r²SCAN predicts that Ga₂Ru₃Sc (P-3m1) has a zz component of the Sc electric-field-gradient tensor in its principal axis system of 0.44 ×10²¹ V/m², a scandium electric field gradient (EFG) asymmetry parameter of 0.00, a modulus of the scandium nuclear quadrupole coupling e²Qq/h of 2.36 MHz, a maximum scandium nuclear quadrupole resonance (NQR) frequency of 0.505 MHz and a zz component of the Ga electric-field-gradient tensor in its principal axis system of -0.01 ×10²¹ V/m².
r²SCAN gives In₃Au₈La₃ (Immm) an Im ε_inter at ħω = 0.5 eV of 101, an Im ε_inter at ħω = 0.75 eV of 73, an Im ε_inter at ħω = 1 eV of 50, an Im ε_inter at ħω = 1.25 eV of 35, an Im ε_inter at ħω = 1.5 eV of 25 and an Im ε_inter at ħω = 2 eV of 15.
r²SCAN gives AmCuS₂ (P2₁/c) a NN Cu–S separation of 2.30 Å and a NN Am–S separation of 2.80 Å.
r²SCAN predicts that Al₃AgBa₂Ge₄ (P-4m2) has a NN Al–Ge separation of 2.57 Å, a NN Ag–Ge separation of 2.73 Å and a NN Ba–Ge separation of 3.49 Å.
r²SCAN gives Zn₃Pt₄YSr₂ (P-4m2) a bulk modulus B0 of 88 GPa.
r²SCAN gives Pd5Bi4 (C2/m) an Im ε_inter at ħω = 3 eV of 14 and an Im ε_inter at ħω = 5 eV of 7.0.
r2SCAN+rVV10 gives MgLa₂As₂ (P4/mbm) an occupied As 4p band center relative to the Fermi level of -2.67 eV.
r2SCAN+rVV10 predicts that Sr3Sc2HfAs6 (C2/m) has a NN Hf–As separation of 2.73 Å, a NN Sc–As separation of 2.77 Å and a NN Sr–As separation of 3.09 Å.
r²SCAN gives YRh2B2C (I4/mmm) an Im ε_inter at ħω = 3 eV of 15 and an Im ε_inter at ħω = 5 eV of 7.4.
r²SCAN gives TiCo6P4 (P-6m2) a C11 of 394 GPa, a C12 of 154 GPa, a C13 of 155 GPa, a C33 of 385 GPa and a C44 of 88.5 GPa.
r²SCAN gives Al₆AuCa (P4/mmm) a N(EF) including spin-orbit coupling of 0.15 per eV per atom.
r2SCAN + SOC predicts that In₂ZnSeS₃ (P1) has a spin-orbit splitting energy Δ0 of the valence band of 0.15 eV, a VB spin splitting of 5 meV, a valence-band spin-splitting coefficient α of 0.18 eV Å, an energy separation of the spin-split conduction bands of 0.00 meV and a conduction band spin splitting parameter αc of 0.14 eV Å.
r²SCAN predicts that CoGe₂ (I4/mcm) (remark: metallic, and in good metals electrons carry most of the heat) has a Pugh ratio (K/G) of 1.79, a longitudinal wave velocity of 5.51 km s⁻¹, a speed of sound (transverse waves) of 3.12 km s⁻¹, an average acoustic velocity of 3.46 km s⁻¹, a TD of 431 K and a glass limit of κ_lat of 1.1 W/m-K.
r²SCAN gives AlCuPdZr (F-43m) an Im ε_inter at ħω = 3 eV of 9.6 and an Im ε_inter at ħω = 5 eV of 13.
r2SCAN+U+rVV10 gives Sn₂CrBaF₈ (P-1) a number of electrons in occupied 5p states per Sn atom of 0.9, a mean energy of the filled tin 5p states measured from the valence band edge of -4.76 eV, a number of electrons in occupied 2p states per F atom of 5.7 and a mean energy of the filled fluorine 2p states measured from the valence band edge of -5.02 eV.
r2SCAN+U predicts that ZnFeF5·2H2O (Imma) has a modulus of the hydrogen nuclear quadrupole coupling e²Qq/h of 0.259 MHz and a maximum hydrogen nuclear quadrupole resonance (NQR) frequency of 0.204 MHz.